Simulation summary

[r2SCAN+rVV10] SrO2 (Pnma): density ρ = 4.46 g/cm^3, cohesive energy = 4.69 eV per atom [experiment: SrO2 (I4/mmm): density 4.78 g/cm³]
[DFT-PBEsol] ZrCuGa2 (P4/mmm): average volume per atom = 15.7 Å³ per atom
[DFT-r2SCAN] columbite titanium dioxide, temperature: 300: lattice thermal conductivity along the most conductive direction at room temperature (BTE, r2SCAN) = 9.10 W/m·K, worst-direction phonon thermal conductivity k_ph at room temperature (Boltzmann transport, r2SCAN) = 5.40 W/m·K, ratio of κ_L in the most conductive direction to that in the least conductive at room temperature (Boltzmann transport, r²SCAN) = 1.69, average LTC at room temperature excluding isotope scattering, from r2SCAN Boltzmann transport calculations = 7.64 W/m·K, average phonon linewidth-to-frequency ratio at room temperature from the Boltzmann transport equation with r2SCAN = 2.7 %, off-diagonal share of the lattice thermal conductivity at room temperature from r2SCAN Boltzmann transport = 10 %
[DFT-r2SCAN] Li2ZrS3 (P-1): optical dielectric constant = 7.14, frequency of the lowest-lying optic mode at the zone centre = 51 1/cm, frequency of the highest optical mode at the Γ point (LO–TO splitting included) = 431 1/cm, average frequency ω_avg of the polar lattice vibrations = 65 1/cm
[PET-OMat] CsCl-type ZrCu, temperature: 1200: average linear CTE (300–1200 K, MD with a universal MLIP) = 12.1 ppm/K, α_max − α_min among the a, b and c axes (300 K to 1200 K, uMLIP-MD) = 0.0 ppm/K
[DFT-r2SCAN] ScZr3N4 (Pm-3m): computed energy band gap = 0.00 eV
[an optimally tuned hybrid (PBE-based, with a spin-orbit correction)] Na2LiGa3Te6 (I-42d): computed lowest direct band gap minus fundamental band gap from the optimally tuned hybrid = 0.00 eV
[DFT-r2SCAN] Ca3Ga2TiO8 (Pc): average volume per atom = 11.8 Å³ per atom
[DFT-r2SCAN] SrPd9Bi2P3 (P63/mmc): average volume per atom = 19.3 Å³ per atom
[DFT-r2SCAN] YNiGa (Pnma): density ρ = 6.75 g/cm^3, decomposition energy (negative if stable) = -27 meV per atom, cohesive energy = 4.53 eV per atom, density of states at the Fermi level = 0.60 per eV per atom
[r2SCAN+rVV10] NaMgSb (Pnma): electron density-of-states effective mass = 1.44 m₀, lightest principal electron mass = 0.40 m₀, largest principal value of the conduction-band effective mass tensor = 0.70 m₀, interband spacing to the next-higher band at the electron band edge = 0.73 eV, hole density-of-states effective mass = 1.15 m₀, m_h* along the lightest direction = 0.28 m₀
[r2SCAN+rVV10] Ti2O3(SO4) (F222): net magnetization = 0.00 μB/atom
[r2SCAN+D4] PoO2 (polonium dioxide) (P-3m1): electron density-of-states effective mass = 1.12 m₀, minimum energy separation to the next conduction band for states near the CBM = 3.72 eV, lightest principal electron mass = 0.68 m₀, largest principal value of the conduction-band effective mass tensor = 3.16 m₀, interband spacing to the next-higher band at the electron band edge = 3.84 eV, hole density-of-states effective mass = 2.45 m₀
[DFT-r2SCAN] LiMg2In2 (Cmmm), NM calculation: average volume per atom = 21.5 Å³ per atom
[DFT-r2SCAN] Rh2CdIn (Fm-3m): room-temperature resistivity = 3.7 μΩ-cm
[DFT-r2SCAN] LiSrFe4P4 (P4/mmm): enthalpy of formation = -0.61 eV per atom
[optB86b-vdW] Ge2BrCl3 (Pc): enthalpy of formation = -0.84 eV per atom
[r2SCAN+rVV10, from the Fermi surface] K2NiP (P-6m2): directionally averaged Drude plasma energy = 3.46 eV
[r2SCAN+rVV10] KLiPo (P4/nmm): net magnetization = 0.00 μB/atom
[DFT-r2SCAN] Hf2Ta5Ga (P4/mmm): density ρ = 14.89 g/cm^3, decomposition energy (negative if stable) = 62 meV per atom, cohesive energy = 7.04 eV per atom, density of states at the Fermi level = 1.08 per eV per atom
[r2SCAN+rVV10] Ag3SCl (R3): net magnetization = 0.00 μB/atom
[DFT-PBEsol] Th3RuAl5 (P-62m): average volume per atom = 21.5 Å³ per atom
[derived from HSE06 and from r2SCAN's bands with HSE06's correction to the gap (with spin-orbit coupling)] SiHI (P21/m), temperature: 300, carriers: holes, doping: 19: computed SOC-corrected band gap = 2.14 eV
[r2SCAN+rVV10] Y2HTe2 (P-6m2): density ρ = 6.18 g/cm^3, decomposition energy (negative if stable) = 3 meV per atom, cohesive energy = 4.66 eV per atom